crystal; symmetry; system; functional; remark; result; observed
NaCl-type AsSc; -; neutral Sc monovacancy (VSc), 32 atoms per supercell; DFT-PBEsol; -; density of states within about 0.4 eV of the Fermi energy 0.252 states/eV per atom; -
monoclinic AlNbO₄(100) surface; -; film thickness 17.5 Å; r2SCAN+SOC; -; E_vac − E_CBM 4.33 eV; -
Al₂In₅P₇; Cm; Si replacing Al (SiAl) (site 1 of 2), substitution level 1/6; SevenNet-l3i5+D3(BJ) (machine-learned potential); -; substitution energy 1.05 eV; -
MoTi; -; thin film exposing the (001) face, ~10 Å thick ({211} of the parent cubic lattice), outermost Ti replaced by Nb; DFT-PBE; -; work function 3.70 eV; -
Bi₂Te₃; R3̄m; 2D slab, 1 monolayer; PBEsol+D3; -; E_vac − E_CBM 4.36 eV; Bi2Te3 (R-3m): electron affinity 5.2 eV
ordered Hf₀.₅Ti₀.₅N(101̄0) surface; P3̄m1; film thickness 5.3 Å; RPBE; doubtful: it includes the strain energy of another functional's geometry; surface energy γ 1.50 J/m2; -
Li; Im-3m; Hf substituting for Li, 1 in 54; DFT-r2SCAN; -; density of states within about 0.4 eV of the Fermi energy 0.494 states/eV per atom; -
Ge₃Li₄O₁₀Si; P1; -; WC; -; calculated band gap 3.83 eV; -
epsilon-In₂S₃; -; Hg replacing In (HgIn), substitution level 1/12; DFT (LDA); -; "lattice parameter along the a axis 6.525 Å; c-axis length 17.52 Å; average distance from the impurity site to the 6 nearest atoms 2.663 Å; volumetric strain based on volume per atom 0.276 %"; -
MnFe2Ni5; Cmmm; -; SevenNet-l3i5 (machine-learned potential); -; "arithmetic mean of the Voigt and Reuss shear moduli 61.72 GPa; Young's modulus (Voigt–Reuss–Hill average) 160.1 GPa; ν_VRH 0.297"; -
Ga4AlAs5; Cm; (010) surface, 6.1 Å film; HSE06@PBE; -; E_vac − E_CBM 4.52 eV; -
LaSbTe(100) surface; P4/nmm; film thickness 4.4 Å; DFT-PBEsol; -; E_vac − E_CBM 4.68 eV; -